Formula, Case, Theory, Remark, Result
gaseous AlMe3(C2H4)⁺, "doublet, cation of: (ethylene)trimethylaluminium", ωB97X-D3(BJ), -, Al partial atomic charge (Hirshfeld) 0.57 e; min. Hirshfeld charge per Me ligand -0.09 e; most positive Hirshfeld charge of an individual coordinated methyl group 0.26 e; net Hirshfeld charge on the ethylene ligand 0.36 e; Hirshfeld N_α − N_β for the Al atom 0.13; lowest methyl ligand spin population (Hirshfeld) 0.06
gaseous AlCl2(OH), name: dichloro(hydroxo)aluminium, ωB97X-D3(BJ), -, Al partial atomic charge (Hirshfeld) 0.61 e; Hirshfeld charge on each Cl atom -0.19 e; Hirshfeld charge on the hydroxyl group -0.22 e
gaseous Al(SH)⁻, "doublet, anion of: (sulfanyl)aluminium", ωB97X-D3(BJ), more diffuse functions might bind the anion more, Al partial atomic charge (Hirshfeld) -0.57 e; net charge on the sulfhydryl group from Hirshfeld population analysis -0.43 e; Hirshfeld N_α − N_β for the Al atom 0.90; Hirshfeld spin population on the sulfanyl ligand 0.10
gaseous AlMe(SH)⁺, "singlet, cation of: methyl(sulfanyl)aluminium", ωB97X-D3(BJ), -, Al partial atomic charge (Hirshfeld) 0.88 e; charge on the methyl ligand from Hirshfeld population analysis 0.04 e; net charge on the sulfhydryl group from Hirshfeld population analysis 0.08 e
gaseous AlHPh⁻, "singlet, anion of: hydrido(phenyl)aluminium", ωB97X-D3(BJ), -, Al partial atomic charge (Hirshfeld) -0.24 e; Hirshfeld charge on the terminal H atom bonded to the central Al -0.26 e; Hirshfeld charge on the phenyl ligand -0.50 e
gaseous Al(allyl), name: (allyl)aluminium, ωB97X-D3(BJ), -, Al partial atomic charge (Hirshfeld) 0.18 e; Hirshfeld charge of the allyl group -0.18 e
gaseous AlMe(NEtMe), name: (ethylmethylamido)(methyl)aluminium, ωB97X-D3(BJ), -, Al partial atomic charge (Hirshfeld) 0.36 e; charge on the methyl ligand from Hirshfeld population analysis -0.17 e; Hirshfeld partial charge on the ethylmethylamino group -0.18 e; Hirshfeld N_α − N_β for the Al atom 0.80; sum of Hirshfeld atomic spin populations over the methyl ligand 0.12; Hirshfeld fragment spin of the N-ethyl-N-methylamido moiety 0.08
gaseous AlMe2(hfac)⁺, "doublet, cation of: (hexafluoroacetylacetonato)dimethylaluminium", ωB97X-D3(BJ), -, Al partial atomic charge (Hirshfeld) 0.64 e; min. Hirshfeld charge per Me ligand -0.01 e; most positive Hirshfeld charge of an individual coordinated methyl group 0.27 e; Hirshfeld charge on the hexafluoroacetylacetonato ligand 0.10 e; Hirshfeld N_α − N_β for the Al atom 0.12; lowest methyl ligand spin population (Hirshfeld) 0.14
gaseous AlCl(OSiMe3)⁺, "singlet, rearranged, cation of: chloro(trimethylsiloxo)aluminium", ωB97X-D3(BJ), -, Al partial atomic charge (Hirshfeld) 0.75 e; Cl partial atomic charge (Hirshfeld) -0.08 e
gaseous AlCl(OiPr), name: chloro(isopropoxo)aluminium, ωB97X-D3(BJ), -, Al partial atomic charge (Hirshfeld) 0.45 e; Cl partial atomic charge (Hirshfeld) -0.23 e; isopropoxide ligand charge (Hirshfeld) -0.22 e; Hirshfeld N_α − N_β for the Al atom 0.84; Hirshfeld N_α − N_β for the Cl atom 0.11; net spin on the OCH(CH₃)₂ ligand by Hirshfeld partitioning 0.05
gaseous Al(MeCp)Me⁻, "singlet, rearranged, anion of: methyl(methylcyclopentadienyl)aluminium", ωB97X-D3(BJ), -, Al partial atomic charge (Hirshfeld) 0.00 e
gaseous Al(nPr)Cl2, name: dichloro(propyl)aluminium, ωB97X-D3(BJ), -, Al partial atomic charge (Hirshfeld) 0.52 e; Hirshfeld charge on the propyl ligand -0.08 e; Hirshfeld charge on each Cl atom -0.22 e